crystal	space group	system	method	remark	result
Mo2C	Pbcn	N migration by the interstitial mechanism, at rest N takes a site of C and pushes that atom out, in the fastest direction, along [001], under 1 bar of N2, as if the solution stayed dilute and no compound formed	RPBE + harmonic transition-state theory on rescaled r2SCAN geometries and vibrations	not checked against measurements; the lowest interstitial has a host atom off its site, which may take a high barrier to reach; in the undisturbed crystal it would dissolve less, bind to vacancies more strongly and perhaps move faster; one saddle of the network is mostly a move of host atoms, with an assumed prefactor; reaching this path from the most stable site may cost more	log10 P (permeability in atoms/m/s, T = 100 °C) -17.0; log10 P (permeability in atoms/m/s, T = 400 °C) -1.4; log10 P (permeability in atoms/m/s, T = 800 °C) 5.8
cubic Au	Fm-3m	diffusion of interstitial fluorine, in 1 bar HF + 1 bar H₂, dilute limit assumed, compound phases excluded	RPBE + harmonic transition-state theory on rescaled r2SCAN geometries and vibrations	not checked against measurements	log10 P (permeability in atoms/m/s, T = 100 °C) -24.9; log10 P (permeability in atoms/m/s, T = 400 °C) -5.8; log10 P (permeability in atoms/m/s, T = 800 °C) 3.2
hexagonal AlTi₂C	P6₃/mmc	diffusion of interstitial phosphorus, direction of highest diffusivity, in the (001) plane, exposed to P2 at 1 bar, treated as a dilute solid solution with no compound precipitation	r2SCAN+rVV10 + harmonic transition-state theory on rescaled r2SCAN geometries and vibrations	not checked against measurements; beyond the dilute limit, so only a formal value	log10 P (permeability in atoms/m/s, T = 100 °C) 33.9; log10 P (permeability in atoms/m/s, T = 400 °C) 26.7; log10 P (permeability in atoms/m/s, T = 800 °C) 23.5
Ag	Fm-3m	N migration by the interstitial mechanism, under 1 bar of N2, as if the solution stayed dilute and no compound formed	RPBE + harmonic transition-state theory on rescaled r2SCAN geometries and vibrations	the same calculation in r2SCAN missed its lab check on diffusivities	log10 P (permeability in atoms/m/s, T = 100 °C) -36.1; log10 P (permeability in atoms/m/s, T = 400 °C) -11.8; log10 P (permeability in atoms/m/s, T = 800 °C) -0.5
Ru	P63/mmc	Ar migration by the interstitial mechanism, in the fastest direction, within the (001) plane, under 1 bar of Ar, as if the solution stayed dilute and no compound formed	RPBE + harmonic transition-state theory on rescaled r2SCAN geometries and vibrations	not checked against measurements; the small cell strains the interstitial, raising its energy; the small cell strains the saddle, raising its energy	log10 P (permeability in atoms/m/s, T = 100 °C) -185.9; log10 P (permeability in atoms/m/s, T = 400 °C) -96.3; log10 P (permeability in atoms/m/s, T = 800 °C) -54.7
Ta4N3	I4/mmm	C migration by the interstitial mechanism, on the way C takes a site of N and pushes that atom out, in the fastest direction, within the (001) plane, under 1 bar each of CH4 and H2, as if the solution stayed dilute and no compound formed	RPBE + harmonic transition-state theory on rescaled r2SCAN geometries and vibrations	not checked against measurements; a lower path may have been missed; beyond the dilute limit, so only a formal value	log10 P (permeability in atoms/m/s, T = 400 °C) -7.7; log10 P (permeability in atoms/m/s, T = 800 °C) 5.9
cubic Al₂Pt	Fm-3m	diffusion of interstitial carbon, C replacing Pt at rest, the Pt atom kicked out, gas reference CH₄ and H₂ at 1 bar each, dilute, no compounds formed	r2SCAN + harmonic transition-state theory	not checked against measurements; the lowest interstitial has a host atom off its site, which may take a high barrier to reach; in the undisturbed crystal it would dissolve less, bind to vacancies more strongly and perhaps move faster	log10 P (permeability in atoms/m/s, T = 100 °C) -35.4; log10 P (permeability in atoms/m/s, T = 400 °C) -7.0; log10 P (permeability in atoms/m/s, T = 800 °C) 6.4
hexagonal Zr	P6₃/mmc	diffusion of interstitial fluorine, fastest diffusion direction, nearly isotropic, p(F₂) = 1 bar, assuming a dilute solution and no compound formation	r2SCAN + harmonic transition-state theory	not checked against measurements; beyond the dilute limit, so only a formal value	log10 P (permeability in atoms/m/s, T = 100 °C) 57.2; log10 P (permeability in atoms/m/s, T = 400 °C) 39.8; log10 P (permeability in atoms/m/s, T = 800 °C) 31.8